With HSE06 on r²SCAN geometries, we obtain for an In atom (bonded to 5 O; to 6 O without the defect; 2.34 Å from the defect) at an O vacancy holding two H (charge +2; as one H on metal and a hydroxyl; the missing O was bonded to 4 In; nearest metals In at 2.1 Å, In at 2.3 Å, In at 2.3 Å, In at 2.7 Å and Zn at 3.7 Å) in amorphous In-Zn mixed oxide with a molar In-to-Zn ratio of 2:1 (remark: such values missed their lab check, which had only other elements; a learned potential made the glass) a quadrupole coupling C_Q of ¹¹⁵In of -155 MHz. With HSE06 on r²SCAN geometries, we obtain for an In atom (bonded to 7 O; to 6 O without the defect; 3.53 Å from the defect) at an O vacancy holding one H (charge +1; as H on metal; the missing O was bonded to 1 In and 2 Ga; nearest metals In at 1.6 Å, Ga at 1.9 Å, Ga at 3.2 Å, In at 3.2 Å and Ga at 3.3 Å) in amorphous In-Ga mixed oxide with a molar In-to-Ga ratio of 2:1 (remark: such values missed their lab check, which had only other elements; a learned potential made the glass; includes a lasting rearrangement of the glass) a quadrupole coupling C_Q of ¹¹⁵In of 135 MHz. With LAK on r²SCAN geometries, we obtain for an In atom (bonded to 6 O at 2.12 to 2.31 Å) in amorphous In-Zn mixed oxide with a molar In-to-Zn ratio of 5:1 (quenched sample no. 4, free of defects) (remark: such values missed their lab check, which had only other elements; a learned potential made the glass) a quadrupole coupling C_Q of ¹¹⁵In of 89 MHz. Calculations on an In atom (neighbours O at 1.98, 2.09, 2.12, 2.20 and 2.29 Å; nearest metal Ga at 2.93 Å; 2.26 Å from the defect) at an O vacancy (charge +2; the missing O was bonded to 1 In, 2 Ga and 1 Zn; nearest metals In at 2.3 Å, Zn at 2.4 Å, Ga at 2.6 Å, Ga at 2.7 Å and Ga at 3.1 Å) in amorphous oxide with a metal composition of In:Ga:Zn = 3:2:1 with LAK on r²SCAN geometries (remark: such values missed their lab check, which had only other elements; a learned potential made the glass) yield a quadrupole coupling C_Q of ¹¹⁵In of 303 MHz and a field-gradient asymmetry η of 0.59.